(010)-oriented Cs2Pb2STe2 surface in C2/m, t_film = 5.2 Å | DFT (PBEsol) | electron affinity 1.87 eV